ordered Hg0.8Zn0.2Se0.8Te0.2 (space group Imm2), (001) in-plane biaxial strain of +1%
functional: DFT-PBEsol
strain energy per atom: 0.742 meV atom⁻¹
mean in-plane stress (negative in compression): 0.429 GPa

Cs2KYBr6 (space group Fm-3m), (001) in-plane biaxial strain of +1.2%
functional: DFT-PBEsol
strain energy per atom: 1.108 meV atom⁻¹
mean in-plane stress (negative in compression): 0.444 GPa

ordered Hf2.5Ti0.5Rh4In (space group P2/m), (100) biaxial strain, ε∥ = +2.4%, ε⊥ = 0
functional: PET-OMAD-S (machine-learned potential)
strain energy per atom: 20.29 meV atom⁻¹
mean in-plane stress (negative in compression): 7.655 GPa

C20H16Br2 (space group P-1), (001) in-plane biaxial strain of -0.8%
functional: r2SCAN+rVV10
strain energy per atom: 0.063 meV atom⁻¹
mean in-plane stress (negative in compression): -0.190 GPa